Calculated properties

BLYP run on Sr3SiO (space group Pnma), (001) surface, 14.1 Å film (remark: doubtful: it includes the strain energy of another functional's geometry) finished: surface energy per unit area = 0.4 J/m2
hybrid DFT (HSE06) run on Hf2RhZn(110) surface (space group P4/mmm, tetragonal), film 7.0 angstroms in thickness (remark: doubtful: it includes the strain energy of another functional's geometry) finished: surface energy per unit area = 1.7 J/m2
MACE-MPA-0 (machine-learned potential) run on Sc5S2(001) surface (space group C2/c, monoclinic), film 15.5 angstroms in thickness finished: surface energy per unit area = 1.1 J/m2
DFT-PBEsol run on LuScO3(100) surface (space group Pnma, orthorhombic), film 5.6 angstroms in thickness finished: surface energy per unit area = 1.4 J/m2